Computed values

With r²SCAN+U, we obtain for Ba$_2$Mn(HPO$_4$)$_2$(H$_2$PO$_4$)$_2$ (P2$_1$/c, No. 14) a magnetisation of 0.18 T.
Calculations on LaCrSi3 (P63/mmc) with DFT (r2SCAN) yield a magnetisation of 0.24 T and a spin polarisation at Fermi level of -8 %.
With DFT (r2SCAN), we obtain for Ca$_2$EuSbO$_6$ (Pc, No. 7) a magnetisation of 0.53 T.
Calculations on Na2PuSe2S (C2/m) with DFT (r2SCAN) yield a magnetisation of 0.31 T.
With DFT (r2SCAN), we obtain for Ba$_5$Sr (Cmmm, No. 65) a magnetisation of 0.030 T and a spin polarisation at Fermi level of 12 %.
Calculations on UFe2Tl2Se4 (#12) with DFT (r2SCAN) yield a magnetisation of 0.20 T and a spin polarisation at Fermi level of -100 %.
Calculations on Co$_{28}$Al (I-43m, No. 217) with DFT (r2SCAN) yield a magnetisation of 1.84 T and a spin polarisation at Fermi level of -56 %.
With DFT (r2SCAN), we obtain for Cs$_2$CuF$_4$ (I4/mmm, No. 139) a magnetisation of 0.068 T.
With DFT (r2SCAN), we obtain for Nb3CoAl2C (Fd-3m) a magnetisation of 0.022 T and a spin polarisation at Fermi level of -12 %.
Calculations on C$_{26}$H$_{24}$CuN$_6$O$_6$ (P-1, No. 2) with r²SCAN+rVV10 yield a magnetisation of 0.019 T.
Calculations on Fe$_4$Ni$_{15}$Pt (P4/mmm, No. 123) with DFT (r2SCAN) yield a magnetisation of 1.25 T and a spin polarisation at Fermi level of -57 %.
Calculations on Fe$_3$Co$_7$ (C2/m, No. 12) with DFT (r2SCAN) yield a magnetisation of 2.28 T and a spin polarisation at Fermi level of -62 %. Measurements on Fe3Co7 (Im-3m) find a saturation magnetisation of 1.933 T (298 K).